Computed values

dmap adsorbed on Al-terminated Ni2Al3(10-11), dmap: 1-dimethylamino-2-propoxide; optB88-vdW//rev-vdW-DF2 (remark: the same calculation in rev-vdW-DF2 missed its lab check); formation energy (against CH4(g), H2O(g), NH3(g) and H2(g)) 1.68 eV
F_O defect in a-In-Ga-Zn-O with a cation ratio of In:Ga:Zn = 1:3:2, at an O site originally bonded to Ga at 1.85 Å, Ga at 1.87 Å, Ga at 1.89 Å, Fermi level at the conduction band minimum, against ½F2 and ½O2; HISS (remark: a learned potential made the glass; not checked against measurements; one site in one model); formation energy (charge +1) 1.09 eV
an O vacancy near the interface of orthorhombic Hf0.5Zr0.5O2(100) on amorphous Al2O3, 5.1 Å into the amorphous Al2O3 from interface 2, at a site bonded to 3 Al, Fermi level at the VBM of orthorhombic Hf0.5Zr0.5O2, against O2 molecules; HSE (remark: one site in one model; not checked against measurements); formation energy (charge +1) 3.24 eV; formation energy (charge 0) 6.43 eV
Al(CH3)2 on the Al-terminated (110) surface of γ-TiAl bearing 7.3 I atoms per nm², 1.37 nm² cell; RPBE//rev-vdW-DF2 (remark: the same calculation in rev-vdW-DF2 missed its lab check on clean surfaces; the surface itself rearranges; the layer rearranges into a lower form than its reference; an adsorbed state may be short-lived; the layer has a lower arrangement that the search missed; the search may have missed a lower arrangement of the layer; may include a further rebuilding of the surface); formation energy (against Al(s), CH4(g) and H2(g)) 1.51 eV
Rh(CH2CHCH2)2(CH2CHCH) adsorbed on the Rh(100) surface; r²SCAN+rVV10//rev-vdW-DF2 (remark: the same calculation in rev-vdW-DF2 missed its lab check; a bond is so stretched that an adsorbate may be little more than its pieces; some starts fell apart, so it may be short-lived); formation energy (against Rh(s), CH4(g) and H2(g)) 6.58 eV
F on O's site in amorphous In-Ga-Zn oxide (In:Ga:Zn = 2:3:1), at an O site originally bonded to Ga at 1.87 Å, Ga at 1.93 Å, In at 2.18 Å, Fermi level at the conduction band minimum, against ½F2 and ½O2; HSE (remark: a learned potential made the glass; not checked against measurements; one site in one model); formation energy (charge -1) 1.57 eV
one added water molecule (whole or as two hydroxyls) in amorphous In-Ga-Zn oxide (In:Ga:Zn = 1:4:1), at a site beside a void where it rests at charge 0 as two hydroxyls, with O bonded to Zn at 2.01 Å, Zn at 2.08 Å, In at 2.17 Å, and O bonded to Ga at 1.98 Å, Ga at 1.98 Å, Fermi level at the conduction band minimum, against water vapour; HISS (remark: a learned potential made the glass; not checked against measurements, and a related check on crystals missed; without dispersion; one site in one model); formation energy (charge 0) -0.21 eV
SiH3SiHSiH3(ads) on Mo3Si(110) with Si termination and a precoverage of 8.9 Si/nm², 1.35 nm² cell; RPBE//rev-vdW-DF2 (remark: the same calculation in rev-vdW-DF2 missed its lab check on clean surfaces); formation energy (against SiH4(g) and H2(g)) -0.20 eV
Hf_Si substitutional defect near the interface of Hf0.5Zr0.5O2(100) in its orthorhombic phase on amorphous SiO2, 2.1 Å into the amorphous SiO2 from interface 2, at a site bonded to 4 O, Fermi level at the VBM of orthorhombic Hf0.5Zr0.5O2, against hcp Hf and Si; r²SCAN (remark: one site in one model; includes a wider rearrangement of the stack; its depth differs with its charge; not checked against measurements); formation energy (charge +2) -2.90 eV
Si vacancy near the interface in a HfO2/SiO2/Si(110) stack, 2.8 Å into the Si from interface 1, the upper (110) face of Si against SiO2, at a site bonded to 4 Si, Fermi level at the VBM of Si, against Si; HSE (remark: one site in one model; not checked against measurements); formation energy (charge 0) 2.35 eV; formation energy (charge -1) 3.78 eV; formation energy (charge -2) 4.95 eV
Hf(NH3)Cp2Cl2 adsorbed on Hf/N-terminated HfN(100); rev-vdW-DF2 (remark: this method missed its lab check; some starts fell apart, so it may be short-lived); formation energy (against Hf(s), CH4(g), HCl(g), NH3(g) and H2(g)) 4.86 eV
Cu_i point defect near the interface of a-SiO2 on a-InGaZnO4, 0.2 Å into the amorphous InGaZnO4 from interface 2, bonded to 4 O at charge +3, bonded to 2 O at charge +1, Fermi level at the VBM of amorphous InGaZnO4, against fcc Cu; HSE (remark: one site in one model; not converged with the cell's size; a hybrid's energy for a metal is a doubtful reference; not checked against measurements); formation energy (charge +3) -3.77 eV; formation energy (charge +2) -4.07 eV
substitutional nitrogen (N_O) near the interface in an amorphous Al2O3-on-InGaZnO4 stack, both layers amorphous, 0.4 Å into the amorphous Al2O3 from interface 2, at a site bonded to 2 Al + 2 In, Fermi level at the VBM of amorphous InGaZnO4, against N2 molecules and O2 molecules; HSE (remark: one site in one model; includes a wider rearrangement of the stack; an unsure charge correction; not checked against measurements); formation energy (charge +5) -3.97 eV; formation energy (charge +4) -2.76 eV
substitutional carbon on the silicon site in the vicinity of the polar-face 4H-SiC/SiO2 interface, 2.3 Å into the amorphous SiO2 from interface 2, the C face, (000-1), of 4H-SiC against SiO2, at a site bonded to 4 O, Fermi level at the VBM of 4H-SiC, against graphite and Si; HSE (remark: one site in one model; includes a wider rearrangement of the stack; involves a charge that breaks a bond of the interface's own; not converged with the cell's size; not checked against measurements); formation energy (charge -1) 10.26 eV; formation energy (charge -2) 12.74 eV
near-interface O interstitial at Al2O3 on Al0.25Ga0.75N(0001), 3.8 Å into the amorphous Al2O3 from interface 1, the Ga face, (0001), of Al0.25Ga0.75N against Al2O3, bonded to 2 Al + 1 O at charge 0, bonded to 3 Al at charge -2, Fermi level at the VBM of Al0.25Ga0.75N, against O2 molecules; HISS (remark: one site in one model; not checked against measurements); formation energy (charge 0) 0.44 eV; formation energy (charge -1) 2.67 eV; formation energy (charge -2) 4.29 eV
Cl interstitial in 2:1:2 (In:Ga:Zn) amorphous In-Ga-Zn oxide, at a site where it rests at charge -1 as a chloride ion, with Cl bonded to Zn at 2.36 Å, Zn at 2.46 Å, In at 2.64 Å, Fermi level at the conduction band minimum, against ½Cl2; r²SCAN (remark: a learned potential made the glass; not checked against measurements; one site in one model); formation energy (charge -1) -0.39 eV